Formula & Symmetry & Case & lab value & Theory & Result \\
\hline
KEuMn₂O₆ (potassium europium manganese oxide) & P4/mmm, tetragonal & - & - & PET-OMat, harmonic (on a structure that the potential relaxed and DFT didn't) & frequency of the softest zone-centre optic mode with a machine-learning interatomic potential (negative when imaginary) 94 cm⁻¹; highest Γ-point phonon frequency without LO-TO splitting (machine-learning potential) 559 cm⁻¹; MLIP-predicted frequency of the softest cell-doubling mode (negative for an unstable mode) -52 cm⁻¹; MLIP minimum phonon frequency ω_min (negative if imaginary, otherwise 0) -52 cm⁻¹; highest phonon wavenumber calculated with a machine-learning force field 597 cm⁻¹ \\
CuMnMoO₅ (copper manganese molybdenum oxide) & C2/c, monoclinic & - & - & r2SCAN+U & volume 13.1 Å³ per atom \\
Cs₃BiF₆ (cesium bismuth fluoride) & Pm3̄n, cubic & - & - & r²SCAN & calculated bandgap energy 4.60 eV \\
MgV2H7 & I4/mmm & - & - & r²SCAN & net magnetization 0.00 μ_B/atom \\
RbMnCl₂F & R3m, rhombohedral & - & - & r2SCAN+rVV10 & net magnetization 0.00 μ_B/atom \\
K₂MnCl₃ (potassium manganese chloride) & C2/m, monoclinic & - & - & r2SCAN+U+rVV10 & ΔH_f -1.72 eV per atom \\
cubic perovskite potassium magnesium hydride & - & - & - & DD-RSH-CAM & calculated bandgap energy 4.95 eV \\
SiB₂O₅ & C2, monoclinic & - & - & HSE & ΔH_f -2.63 eV per atom \\
Pt₂Te₃ (platinum telluride) & R3̄m, rhombohedral & wavelength: 633, thickness: 10 & - & r²SCAN & lowest principal plasma energy 2.44 eV; R(633 nm) 69 %; −ε′/ε″ (633 nm) 0.45; CIE 1976 lightness (L*) 86; a* (redness/greenness) -1; b* color value (+ yellow, − blue) 8 \\
GaSeI & Pca21 & - & GaSeI (phase not stated): density 4.23 g/cm³ & r2SCAN+D4 & density 4.68 g/cm³; energy relative to the most stable decomposition products -17 meV atom⁻¹ \\
LiBeSi₃N₅ & Cm, monoclinic & - & - & r²SCAN & density 3.13 g/cm³; cohesive energy (E_coh) 5.60 eV per atom \\
cubic potassium cadmium trifluoride & - & - & - & r²SCAN & net magnetization 0.00 μ_B/atom \\